[SevenNet-l3i5 (machine-learned potential)] Ag-Cu-Ni-Bi compound Ag₃Cu₂NiBi₂ (R3m): formation enthalpy = 0.2 eV atom⁻¹
[GGA-PBEsol] barium molybdenum tungsten oxide (Ba₂MoWO₆) (Fm3̄m) (remark: doubtful): formation enthalpy = -2.6 eV atom⁻¹
[RPA@r²SCAN] Sc-Ti-Ni-Al compound ScTiNi₄Al₂ (P6̄m2): formation enthalpy = -0.5 eV atom⁻¹
[SevenNet-l3i5 (machine-learned potential)] Mg-Hf-Ni compound MgHfNi₄ (F4̄3m): formation enthalpy = -0.4 eV atom⁻¹
[GGA-PBEsol] PdPtSi2 (P4mm): formation enthalpy = -0.6 eV atom⁻¹
[TM] CsSnPBr₆ (P312): formation enthalpy = -0.9 eV atom⁻¹
[PET-OMat-S (machine-learned potential)] In₂Ga₂PSb₃ (P4̄m2): formation enthalpy = -0.1 eV atom⁻¹
[SCAN+rVV10] hafnium nitride (Hf₅N₄) (I4/m) (remark: doubtful: it includes the strain energy of another functional's geometry): formation enthalpy = -1.8 eV atom⁻¹